Simulation summary

When Al₂Cu (I4/mmm, no. 139) (uniaxially strained by +1% along [100]) is calculated with EAM (force field), the strain energy Es is 0.831 meV atom⁻¹ and the σ (uniaxial, tension positive) is 1.971 GPa. We ran rev-vdW-DF2 on InSe (I4/mcm, no. 140) (uniaxially strained by -3% along [001]) and found that its strain energy Es is 5.062 meV atom⁻¹ and its σ (uniaxial, tension positive) is -1.918 GPa. We ran PET-OMAD-S+D3(BJ) (machine-learned potential) on ordered BiSbSe₁.₅Te₁.₅ (Cm, no. 8) (sheared by +1.12% between the [001] and [010] axes) and found that its strain energy Es is 0.243 meV atom⁻¹ and its shear component of the stress tensor is 0.256 GPa. We ran EAM (force field) on Co₂PtAl (Pmmm, no. 47) (+1.6% biaxial strain in (100), no Poisson relaxation) and found that its strain energy Es is 7.689 meV atom⁻¹ and its average in-plane stress (tensile positive) is 5.685 GPa. We ran Stillinger-Weber (force field) on a sheet of ordered MoTe₁.₅S₀.₅ (+4.8% in-plane biaxial strain) and found that its strain energy Es is 45.16 meV atom⁻¹ and its mean in-plane stress (σxx + σyy)/2 (negative in compression) is 3.872 N/m. When Ta₄BC (I422, no. 97) (sheared by +6.75% between the [001] and [100] axes) is calculated with PET-OMAD-S (machine-learned potential), the strain energy Es is 27.10 meV atom⁻¹ and the shear component of the stress tensor is 9.994 GPa. We ran rev-vdW-DF2 on ordered In₀.₇₅Ga₀.₂₅Te₀.₅Se₀.₅ (P3m1, no. 156) (+1.6% equibiaxial strain in (0001)) and found that its strain energy Es is 3.265 meV atom⁻¹ and its average in-plane stress (tensile positive) is 1.007 GPa. We ran SevenNet-l3i5+D3(BJ) (machine-learned potential) on Ti₂Si₃C₅ (R3m, no. 160) (uniaxially strained by +0.8% along [1-100]) and found that its strain energy Es is 0.499 meV atom⁻¹ and its σ (uniaxial, tension positive) is 1.798 GPa. We ran DFT (LDA) on PtPdSe₂S₂ (P2₁, no. 4) (uniaxial strain ∥ [100]: +3%, transverse dimensions constant) (remark: doubtful: it relaxed to a cell whose proportions differ from the given one's by over 8%) and found that its strain energy Es is 9.788 meV atom⁻¹ and its σ (uniaxial, tension positive) is 5.295 GPa. When ordered PbZr₀.₅Ti₀.₅O₃ (I4mm, no. 107) (-0.8% equibiaxial strain in (001)) is calculated with PET-MAD-S 1.6 (machine-learned potential), the strain energy Es is 1.149 meV atom⁻¹ and the average in-plane stress (tensile positive) is -1.633 GPa. We ran SevenNet-l3i5 (machine-learned potential) on Cr₂Te₃ (R-3, no. 148) (uniaxially strained by +1.2% along [0001]) and found that its strain energy Es is 0.458 meV atom⁻¹ and its σ (uniaxial, tension positive) is 0.472 GPa. We ran DFT (r2SCAN) on ordered Al₀.₇₅In₀.₂₅N (I4/mmm, no. 139) (uniaxially strained by +1.2% along [001]) and found that its strain energy Es is 1.308 meV atom⁻¹ and its σ (uniaxial, tension positive) is 3.727 GPa. When MgVAsO₆ (Cm, no. 8) (uniaxially strained by +1.5% along [001]) is calculated with DFT (PBEsol), the strain energy Es is 0.615 meV atom⁻¹ and the σ (uniaxial, tension positive) is 1.322 GPa. When TiSi (Cmmm, no. 65) (+1.5% equibiaxial strain in (010)) is calculated with PET-OMat-S (machine-learned potential), the strain energy Es is 2.531 meV atom⁻¹ and the average in-plane stress (tensile positive) is 1.613 GPa. We ran PET-OMat-S (machine-learned potential) on HfSn₃O₈ (Pmmm, no. 47) (+4.5% equibiaxial strain in (010)) and found that its strain energy Es is 66.54 meV atom⁻¹ and its average in-plane stress (tensile positive) is 16.96 GPa. We ran rev-vdW-DF2 on HfSnS₂Se₂ (P3m1, no. 156) (-1% equibiaxial strain in (0001)) and found that its strain energy Es is 2.262 meV atom⁻¹ and its average in-plane stress (tensile positive) is -1.469 GPa. When ZrSSe (P3m1, no. 156) (uniaxially strained by +1.2% along [11-20]) is calculated with optB88-vdW, the strain energy Es is 1.231 meV atom⁻¹ and the σ (uniaxial, tension positive) is 1.346 GPa. When Sr2AlNbO6 (P4/mmm) (-1.6% biaxial strain in the (001) plane) is calculated with DFT (LDA), the strain energy Es is 8.433 meV atom⁻¹ and the average in-plane stress (tensile positive) is -7.319 GPa. We ran MACE-MPA-0 (machine-learned potential) on ordered CdS₀.₁₂₅Se₀.₈₇₅ (Pm, no. 6) (sheared by +1.5% between the [100] and [010] axes) and found that its strain energy Es is 0.251 meV atom⁻¹ and its shear component of the stress tensor is 0.180 GPa. When ordered Mg₀.₅Zn₀.₅Se (P3m1, no. 156) (-1.6% equibiaxial strain in (0001)) is calculated with DFT (PBEsol), the strain energy Es is 4.078 meV atom⁻¹ and the average in-plane stress (tensile positive) is -1.645 GPa. When ordered PdNiGe₀.₅Si₁.₅ (Pm, no. 6) (sheared by +1.5% between the [010] and [100] axes) is calculated with SevenNet-0 (machine-learned potential) (remark: doubtful: it relaxed to a cell whose proportions differ from the given one's by over 8%), the strain energy Es is 0.590 meV atom⁻¹ and the shear component of the stress tensor is 0.888 GPa. We ran CHGNet 0.3.0 (machine-learned potential) on Nb₃AlC₂ (P6₃/mmc, no. 194) (-1% equibiaxial strain in (0001)) and found that its strain energy Es is 1.291 meV atom⁻¹ and its average in-plane stress (tensile positive) is -1.623 GPa. When ordered SrZr₀.₅Ti₀.₅O₃ (Fm-3m, no. 225) (+2% equibiaxial strain in (111)) is calculated with rigid-ion Morse (force field), the strain energy Es is 10.32 meV atom⁻¹ and the average in-plane stress (tensile positive) is 6.138 GPa. We ran EAM (force field) on ordered W₀.₅Mo₀.₅ (Cmmm, no. 65) (+1.5% equibiaxial strain in (010)) and found that its strain energy Es is 10.88 meV atom⁻¹ and its average in-plane stress (tensile positive) is 7.119 GPa.